Simulation summary

PaB (space group Cmcm) / DFT (r2SCAN) / D_calc 13.02 g/cm3 / formation energy with respect to competing phases 211 meV/atom / cohesive energy per atom 6.59 eV per atom / total density of states (TDOS) at E_F 1.13 per eV per atom
Mg4Co2SiO8 (space group I4/mmm) / r²SCAN+U / D_calc 4.22 g/cm3
Ag / DFT (PBE) / D_calc 10.03 g/cm3 / formation energy with respect to competing phases 2 meV/atom / cohesive energy per atom 2.52 eV per atom / total density of states (TDOS) at E_F 0.275 per eV per atom; vs observed: density = 10.5 g/cm³ (pure), cohesive energy = 2.96 eV per atom (at 0 K)
La4RhCl5 (space group Immm) / r²SCAN+rVV10 / D_calc 4.99 g/cm3 / formation energy with respect to competing phases 38 meV/atom / cohesive energy per atom 5.03 eV per atom / total density of states (TDOS) at E_F 0.48 per eV per atom
ReNBr3 (space group P-1) / r²SCAN+rVV10 / D_calc 5.48 g/cm3 / formation energy with respect to competing phases 43 meV/atom / cohesive energy per atom 3.77 eV per atom
SrNi2Zn2 (space group I4/mmm) / DFT (r2SCAN) / D_calc 6.37 g/cm3 / cohesive energy per atom 2.94 eV per atom / total density of states (TDOS) at E_F 0.44 per eV per atom
W3Se2Br12 (space group C2/m) / r²SCAN+rVV10 / D_calc 5.64 g/cm3 / formation energy with respect to competing phases 11 meV/atom / cohesive energy per atom 3.40 eV per atom
AgBiTe2 (space group P2_12_12_1) / r²SCAN+rVV10 / D_calc 7.65 g/cm3 / formation energy with respect to competing phases 44 meV/atom / cohesive energy per atom 2.83 eV per atom; vs observed: AgBiTe2 (phase not stated): density = 8.14 g/cm³ (X-ray density)
LiTlO2 (space group Pna2_1) / DFT (PBE) / D_calc 7.12 g/cm3 / formation energy with respect to competing phases -23 meV/atom / cohesive energy per atom 3.60 eV per atom
TlV5S8 (space group Cm) / DFT (r2SCAN) / D_calc 4.63 g/cm3 / formation energy with respect to competing phases -1 meV/atom / cohesive energy per atom 4.67 eV per atom; vs observed: TlV5S8 (C2): density = 4.9 g/cm³ (measured density)
Sc2FeSi2 (space group Immm) / DFT (r2SCAN) / D_calc 4.11 g/cm3 / cohesive energy per atom 5.08 eV per atom / total density of states (TDOS) at E_F 0.468 per eV per atom
Li2S2O6 (space group R-3) / DFT (r2SCAN) / D_calc 1.88 g/cm3 / formation energy with respect to competing phases 101 meV/atom / cohesive energy per atom 4.28 eV per atom
KInSn2 (space group I-42d) / DFT (r2SCAN) / D_calc 5.01 g/cm3 / formation energy with respect to competing phases 19 meV/atom / cohesive energy per atom 2.70 eV per atom
NaUN2 (space group R-3m) / DFT (r2SCAN) / D_calc 7.95 g/cm3 / formation energy with respect to competing phases -105 meV/atom / cohesive energy per atom 5.30 eV per atom
TiVSi (space group Pnma) / DFT (PBE) / D_calc 4.85 g/cm3 / formation energy with respect to competing phases -3 meV/atom / cohesive energy per atom 5.75 eV per atom / total density of states (TDOS) at E_F 0.67 per eV per atom
Pt2Si (space group P-62m) / DFT (r2SCAN) / D_calc 15.90 g/cm3 / formation energy with respect to competing phases 122 meV/atom / cohesive energy per atom 5.99 eV per atom / total density of states (TDOS) at E_F 0.18 per eV per atom; vs observed: density = 16.271 g/cm³ (β, Fe2P type, X-ray density)
Cr2F5 (space group Fmmm) / DFT (PBE) / D_calc 2.88 g/cm3 / formation energy with respect to competing phases 48 meV/atom / cohesive energy per atom 4.48 eV per atom
AuScO2 (space group R-3m) / r²SCAN+rVV10 / D_calc 8.33 g/cm3 / formation energy with respect to competing phases 26 meV/atom / cohesive energy per atom 5.89 eV per atom
KVO3 (space group C2/m) / DFT (r2SCAN) / D_calc 2.91 g/cm3 / formation energy with respect to competing phases 38 meV/atom / cohesive energy per atom 5.31 eV per atom; vs observed: KVO3 (orthorhombic, Pbcm): density = 2.848 g/cm³ (calculated from measured cell, X-ray density)
CaCo2O4 (space group P2_1/m) / r²SCAN+rVV10 / D_calc 4.99 g/cm3 / formation energy with respect to competing phases -39 meV/atom / cohesive energy per atom 5.36 eV per atom
Gd2SeBr2 (space group R-3m) / r²SCAN+rVV10 / D_calc 6.52 g/cm3 / formation energy with respect to competing phases 11 meV/atom / cohesive energy per atom 4.84 eV per atom / total density of states (TDOS) at E_F 0.28 per eV per atom
AgHgSBr (space group Pmma) / r²SCAN+D3 / D_calc 6.64 g/cm3 / formation energy with respect to competing phases -16 meV/atom; vs observed: AgHgSBr (orthorhombic): density = 6.59 g/cm³ (X-ray density)
Y2Pt3Zn (space group R-3m) / DFT (r2SCAN) / D_calc 12.47 g/cm3 / formation energy with respect to competing phases 63 meV/atom / cohesive energy per atom 5.55 eV per atom / total density of states (TDOS) at E_F 0.44 per eV per atom
CrVO4 (space group Cmmm) / DFT (r2SCAN) / D_calc 4.82 g/cm3 / formation energy with respect to competing phases 69 meV/atom / cohesive energy per atom 5.68 eV per atom / total density of states (TDOS) at E_F 0.33 per eV per atom